crystal, space group, case, theory, remark, "Q2V,eff (∥ c, 300 °C), E_f,2V + Em,2V [eV]"
ReAl6, "Cmcm, #63", 0.2 at% Al above stoichiometry, PBEsol + dilute-defect thermodynamics, the same calculation in r2SCAN missed its lab check on diffusion in compounds; a lower path may exist; may depend on the cell's size, 3.82